- gaseous WI6: PBE0-D3(BJ) W-I distance (centre to ligand) 2.678 Å, intrinsic atomic orbital charge on the central W 0.78 e, Bader charge on the central W 1.66 e
- TiSi (space group Pnma), interstitial B, under 1 bar each of B2H6 and H2, if no compound forms: r2SCAN+rVV10 on rescaled r2SCAN geometries (remark: not checked against measurements) log10 of the solubility in B atoms per host atom (100 °C) -12.1, log10 of the solubility in B atoms per host atom (400 °C) -4.6
- aqueous-phase reaction of In(OH)2(OInF2(H2O))(H2O) with HF to give InF3(H2O) and In(OH)3(H2O), 1 M undissociated species in pure water, implicit solvent only: PBE0-D3(BJ)/SMD//B3LYP-D4 (remark: checked against only a few measurements; the continuum hydrates HF too weakly) Gibbs energy of reaction at 25 °C 13.2 kJ/mol
- CH3NH2(ad) → CH2NH2(ad) + H(ad) on β-Mo2N(001) (Mo/N-terminated): harmonic transition-state theory on r2SCAN+rVV10//rev-vdW-DF2 (remark: the same calculation in rev-vdW-DF2 missed its lab check on barriers; the program warned about an electronic state) log10 of the backward rate constant in s⁻¹ (300 °C, per site at unit coverages) 3.7